Calculated properties

* gas-phase dissociation SbMe2Ph⁺ → SbMe2⁺ + Ph: ωB97M-V//ωB97X-D3(BJ) (remark: not checked against measurements) ΔE$_{diss}$(0 K) 2.76 eV